First-principles data

## SbPO4 (space group P21/m), (010) surface, 7.3 Å film
PBE+D3 results
valence band maximum below the vacuum level: 6.86 eV

## SnO (space group Pmn21, orthorhombic), 2D sheet, 2 monolayers
r2SCAN+rVV10 results
valence band maximum below the vacuum level: 5.49 eV
experiment: SnO (P4/nmm): ionisation energy = 4.65 eV (film, p-type, measured in air, photoelectron spectroscopy in air)

## (1 1 0)-oriented CaCrO4 surface (space group I41/amd, tetragonal), 10.4 Å slab
r2SCAN+rVV10 results
remark: doubtful
valence band maximum below the vacuum level: 7.76 eV

## (0 1 0)-oriented ordered Ge0.5Si0.5O2 surface (space group Pc, monoclinic), 7.1 Å slab
DFT-PBEsol results
valence band maximum below the vacuum level: 7.94 eV

## (11-20)-oriented ordered Sc0.5Al0.5N surface (space group P3m1, trigonal), 10.0 Å slab
DFT-PBEsol results
valence band maximum below the vacuum level: 4.32 eV

## ScAlO3 (space group R3c), (11-20) surface, 7.7 Å film
DFT-PBE results
valence band maximum below the vacuum level: 6.60 eV

## (1 0 0)-oriented ordered Ga0.2Al0.8As surface (space group I-4, tetragonal), 4.5 Å slab
DFT-HSE06 results
remark: doubtful: the step to a band edge, which was taken from another method's bands, may not hold here
valence band maximum below the vacuum level: 5.01 eV

## (11-20)-oriented α-NaAlO2 surface, 5.7 Å slab
optB86b-vdW results
valence band maximum below the vacuum level: 5.77 eV